Calculated properties

1. BaLiO6ReSr in F-43m: PBE (remark: doubtful: the cell and its end members may not have kept one structure) energy of mixing from Ba2LiReO6 and Sr2LiReO6 in the Fm-3m structure 6.838 meV/atom